Simulation summary

formula; symmetry; case; method; calculated width of the largest electronic gap close to E_F [eV]; calculated electronic gap between occupied and empty levels [eV]
scheelite-type SrMoO₄; No. 88; -; DFT (LDA); 3.684; 3.684
BaAu2SiSe4; I222; -; hybrid DFT (HSE06); 1.581; 1.581
K₆Cd₆OCl₁₇; No. 5; -; DFT (LDA); 1.834; 0.157
Tl₅F₃Br₂; No. 12; substitutional S impurity at the F site (SF) (4-fold site), 1/9 substitution; DSH; 1.012; 1.006